DFT results

- ordered Ga$_{0.5}$Al$_{0.5}$As (P$\bar{4}$m2, #115), -4.5% (001) biaxial strain, out-of-plane dimension fixed: GGA-PBEsol (remark: without LO-TO splitting) highest-frequency Γ mode without LO–TO splitting 428 cm^-1
- Nb$_3$MoSi$_8$ (P2/m, #10): GGA-PBE D(E) averaged from about 0.4 eV below to about 0.4 eV above E$_F$ 0.299 states/eV per atom
- RuNi (R-3m): WC (remark: doubtful: it includes the strain energy of another functional's geometry) ΔE relative to P3m1 10.72 meV/atom
- Pt$_3$S$_2$Se$_4$ (P3m1, #156): r2SCAN+D3(BJ)-ATM (remark: doubtful: it relaxed to a cell whose proportions differ from the given one's by over 8%) V/N 20.6 Å3/atom
- In3BN4 (Cmc21): PET-OMat-S+D3(BJ) (machine-learned potential) (remark: without LO-TO splitting) highest-frequency Γ mode without LO–TO splitting 729 cm^-1
- BeCdSeTe (R3m, #160): GGA-PBEsol ΔH$_f$ -0.19 eV per atom
- Ba$_2$HfPbO$_6$ (P4/mmm, #123), biaxially strained by +1.5% in the (001) plane: GGA-PBEsol lattice parameter a 4.274 Å, unit-cell edge length c 8.337 Å, ρ 8.247 g cm⁻³, average nearest-neighbor distance 2.270 Å, distance from barium to the closest atom in its first coordination shell 2.970 Å, longest Ba bond length in the first coordination shell 3.022 Å
- TaP (P$\bar{6}$m2, #187): SCAN D(E) averaged from about 0.2 eV below to about 0.2 eV above E$_F$ 0.141 states/eV per atom
- Nb$_3$CN$_2$ (P$\bar{3}$m1, #164), +2.4% (0001) biaxial strain, out-of-plane dimension fixed: GGA-PBE D(E) averaged from about 0.2 eV below to about 0.2 eV above E$_F$ 0.494 states/eV per atom
- ordered Ge$_{0.25}$Si$_{0.75}$ (P$\bar{6}$m2, #187), biaxially strained by -0.75% in the (11$\bar{2}$0) plane: GGA-PBEsol V/N 20.5 Å3/atom
- HgZnSSe (R3m, #160), at a pressure of 4 GPa: SevenNet-l3i5+D3(BJ) (machine-learned potential) lowest zone-center optical phonon frequency (negative if imaginary) 23.39 cm^-1
- ordered VS$_{1.5}$Se$_{0.5}$, two-dimensional structure, in the unit cell of Mo$_2$S$_3$Se: GGA-PBEsol total magnetic moment per atom 0.27 μB per atom
- Ta3AlC2 (P63/mmc), -0.75% uniaxial strain along [0001]: SevenNet-l3i5 (machine-learned potential) E$_{strained}$ − E$_{unstrained}$ 0.433 meV/atom, σ (uniaxial, tension positive) -1.380 GPa
- Si$_2$GeO$_6$ (C222, #21), +1% axial strain in the [100] direction: rigid-ion Morse (force field) V/N 14.9 Å3/atom
- SrCuOS (Cmcm, #63): GGA-PBEsol lowest zone-center optical phonon frequency (negative if imaginary) 50.37 cm^-1
- InAlO3 (P63/mmc), +2% biaxial strain in the (10-10) plane, other dimensions held: GGA-PBE lowest zone-center optical phonon frequency (negative if imaginary) 86.30 cm^-1